{"compound": "nitrogen vacancy near the Al2SiO5/GaN(0001) interface", "system": "1.5 Å into the GaN from interface 1, the Ga face, (0001), of GaN against Al2SiO5, at a site bonded to 4 Ga", "method": "HSE06 hybrid DFT", "remark": "one site in one model; shallow levels aren't counted; the defect moves or rebonds away from this site; includes a wider rearrangement of the stack", "stable charge with the Fermi level at the VBM of GaN [e]": 3, "stable charge with the Fermi level at the CBM of GaN [e]": -1}
{"compound": "magnesium on the gallium site near the interface of SiO2 on polar-face GaN", "system": "3.5 Å into the GaN from interface 1, the Ga face, (0001), of GaN against SiO2", "method": "HISS", "remark": "one site in one model; shallow levels aren't counted", "stable charge with the Fermi level at the VBM of GaN [e]": 0.00, "stable charge with the Fermi level at the CBM of GaN [e]": -1}
{"compound": "C on N's site near the interface of Si3N4 on the polar faces of GaN", "system": "1.4 Å into the GaN from interface 1, the Ga face, (0001), of GaN against Si3N4", "method": "r2SCAN meta-GGA", "remark": "one site in one model; shallow levels aren't counted", "stable charge with the Fermi level at the VBM of GaN [e]": 0.00, "stable charge with the Fermi level at the CBM of GaN [e]": -1}
{"compound": "N vacancy near the heterointerface of Al0.25Ga0.75N grown pseudomorphically on GaN(0001)", "system": "1.6 Å into the Al0.25Ga0.75N from interface 2, the N face, (000-1), of GaN against Al0.25Ga0.75N", "method": "HISS", "remark": "one site in one model; shallow levels aren't counted", "stable charge with the Fermi level at the VBM of GaN [e]": 3, "stable charge with the Fermi level at the CBM of GaN [e]": -1}
{"compound": "interstitial O near the interface of HfO2 on GaN(0001)", "system": "4.4 Å into the amorphous HfO2 from interface 2, the N face, (000-1), of GaN against HfO2, bonded to 3 Hf + 1 O at charge 0, bonded to 4 Hf at charge -2", "method": "HSE06 hybrid DFT", "remark": "one site in one model; shallow levels aren't counted; includes a wider rearrangement of the stack", "stable charge with the Fermi level at the VBM of GaN [e]": 0.00, "stable charge with the Fermi level at the CBM of GaN [e]": -2}
{"compound": "near-interface interstitial H atom in the pseudomorphic Al0.5Ga0.5N-on-GaN(0001) stack", "system": "2.7 Å into the GaN from interface 1, the Ga face, (0001), of GaN against Al0.5Ga0.5N, bonded to 1 N at charge +1, bonded to 3 Ga at charge -1", "method": "TASK", "remark": "one site in one model; shallow levels aren't counted; its depth differs with its charge", "stable charge with the Fermi level at the VBM of GaN [e]": 1, "stable charge with the Fermi level at the CBM of GaN [e]": -1}
{"compound": "N vacancy with added H and F near the interface of Al2O3 on GaN(0001)", "system": "1.5 Å into the GaN from interface 1, the Ga face, (0001), of GaN against Al2O3", "method": "r2SCAN meta-GGA", "remark": "one site in one model; shallow levels aren't counted; its depth differs with its charge", "stable charge with the Fermi level at the VBM of GaN [e]": 3, "stable charge with the Fermi level at the CBM of GaN [e]": -1}